Calculated properties

When K4HgP2 (space group R-3m) is calculated with G0W0 from r2SCAN (with r2SCAN's spin-orbit coupling added), the calculated G0W0+SOC direct band gap is 2.17 eV and the calculated energy of the minimum direct gap above Eg in G₀W₀ with SO coupling is 0.04 eV.

When K₂BeTiO₄ (space group P2₁) is calculated with G0W0 from r2SCAN, the calculated G0W0+SOC direct band gap is 7.39 eV and the calculated energy of the minimum direct gap above Eg in G₀W₀ with SO coupling is 0.00 eV.

When Ga₇Si₂P₇ (space group Pmm2) is calculated with G0W0 from r2SCAN (with r2SCAN's spin-orbit coupling added), the calculated G0W0+SOC direct band gap is 2.06 eV and the calculated energy of the minimum direct gap above Eg in G₀W₀ with SO coupling is 0.04 eV.

We ran G0W0 from r2SCAN (with r2SCAN's spin-orbit coupling added) on WSb₂O₆ (space group Pc) and found that its calculated G0W0+SOC direct band gap is 3.48 eV and its calculated energy of the minimum direct gap above Eg in G₀W₀ with SO coupling is 0.09 eV.